| Compound | Space group | Method | Result |
|---|---|---|---|
| LiPbNpBr6 | P-31c | r²SCAN+rVV10 | electron effective mass for density of states calculations 12 m₀; effective density of states for electrons at T = 300 K 1.1e+21 cm⁻³; E(next same-spin CB) − E(lowest CB) 0.00 eV; energy offset to the CBM of the other spin channel 0.61 eV; m_h 26 m₀; valence-band density-of-states effective mass 9.4 m₀ |
| KFeH₂P₂O₆ | P6₃mc | r²SCAN+U | electron effective mass for density of states calculations 12 m₀; effective density of states for electrons at T = 300 K 1e+21 cm⁻³; E(next same-spin CB) − E(lowest CB) 0.00 eV; m_h 2.0 m₀; valence-band density-of-states effective mass 3.7 m₀; 300 K effective density of valence-band states N_V 1.8e+20 cm⁻³ |
| WMgBaF₇ | P2₁/c | r²SCAN+U | electron effective mass for density of states calculations 0.54 m₀; effective density of states for electrons at T = 300 K 9.9e+18 cm⁻³; E(next same-spin CB) − E(lowest CB) 0.79 eV; valence-band density-of-states effective mass 36 m₀; 300 K effective density of valence-band states N_V 5.5e+21 cm⁻³; VB1–VB2 splitting in the spin channel of the VBM 0.00 eV |
| TaYGd₂O₇ | Cmcm | r²SCAN | electron effective mass for density of states calculations 5.9 m₀; effective density of states for electrons at T = 300 K 3.6e+20 cm⁻³; E(next same-spin CB) − E(lowest CB) 0.00 eV; m_h 2.0 m₀; valence-band density-of-states effective mass 2.2 m₀; 300 K effective density of valence-band states N_V 8.3e+19 cm⁻³ |